DFT results

| compound | space group | method | remark | E_mix (ref. MgY2Al and MgY2In, both Fm-3m) [meV per atom] |
|---|---|---|---|---|
| In2AlY6Mg3 | Immm, #71 | AM05 | doubtful: it includes the strain energy of another functional's geometry | -1.022 |